First-principles data

| compound | case | theory | remark | minimum E_seg with respect to an equivalent bulk CoSi2 site (negative if bound) [eV] |
|---|---|---|---|---|
| Mo substituting for Si at the Σ5 (310)[001] symmetric tilt grain boundary of fluorite CoSi2 | 1.12 at/nm² of solute | r²SCAN | not checked against measurements; a lower structure may exist | -0.90 |